Calculated properties

rev-vdW-DF2 predicts that vanadium at the As position in Cu$_{3}$AsS$_{4}$ (space group P$\bar{4}$3m) (1/4 substitution) (remark: doubtful: the average over energy may be far from the value at the Fermi level itself, and can even change the other way) has a DOS within ~0.4 eV of E$_{F}$ of 0.394 states/eV per atom.
As measured, Mo (Im-3m) has a shear modulus of 125.6 GPa (bcc, polycrystal, 293 K), a Young's modulus of 329 GPa (fibre), a C11 of 463.7 GPa (bcc, 298 K), a C12 of 176 GPa (bcc, single crystal, 298 K) and a C44 of 108.9 GPa (bcc, 298 K). SG4 gives Mo a DOS within ~0.4 eV of E$_{F}$ of 0.672 states/eV per atom, a G$_{H}$ of 126.0 GPa, a Hill Young's modulus E$_{H}$ of 328.9 GPa, a stiffness matrix element C11 of 492.0 GPa, a stiffness matrix element C12 of 175.9 GPa and a stiffness matrix element C44 of 108.3 GPa.
r2SCAN+SOC predicts that Sb substituting for Ge (site 1 of 5) in SnSi6C2Ge5 (space group P1) (1 in 10) has a DOS within ~0.4 eV of E$_{F}$ of 0.126 states/eV per atom.
r2SCAN+SOC predicts that the neutral N interstitial in Hf$_{5}$Cu$_{3}$ (space group P4/mmm) (calculated in a cell of 32 atoms) has a DOS within ~0.4 eV of E$_{F}$ of 0.726 states/eV per atom.
r2SCAN+rVV10+SOC gives Se at the S position (site 3 of 4) in TaNb$_{2}$WS$_{8}$ (space group P$\bar{6}$m2) (1/32 substitution) (remark: doubtful: the cells may differ in a second way, such as a distortion that only some of them made, so their differences needn't come from the stated change) a DOS within ~0.4 eV of E$_{F}$ of 0.477 states/eV per atom.
r²SCAN gives a neutral Se vacancy (site 4 of 7) in Hf2Ta2SSe7 (space group P3m1) (36-atom cell) (remark: doubtful: the cell's symmetry or starting geometry may have kept it from a lower structure) a DOS within ~0.4 eV of E$_{F}$ of 0.484 states/eV per atom.
HSE12s gives ordered Mg$_{1.5}$Zn$_{4.5}$Al (space group Immm) a DOS within ~0.4 eV of E$_{F}$ of 0.261 states/eV per atom.
r²SCAN gives As at the Se position (site 4 of 7) in Hf$_{2}$Zr$_{3}$Se$_{7}$Te$_{3}$ (space group P1) (1/14 substitution) a DOS within ~0.4 eV of E$_{F}$ of 0.155 states/eV per atom.